1. baddeleyite (ZrO2), substitutional manganese impurity at the zirconium site (MnZr), charge -1, spin 2, about C1 symmetry, nucleus: Mn with 6 O at 1.89 to 2.28 Å, part of the defect and with the most spin: r2SCAN on HSE06 geometries (remark: not checked against measurements) ⁵⁵Mn quadrupole coupling constant CQ -39.6 MHz
2. Ga1 N1, beryllium–manganese defect pair (BeGa–MnGa), charge -1, spin 2, about Cs symmetry, nucleus: Mn with 4 N at 1.92 to 2.04 Å, part of the defect and with the most spin: PBEsol on HSE06 geometries (remark: not checked against measurements) ⁵⁵Mn quadrupole coupling constant CQ 65.3 MHz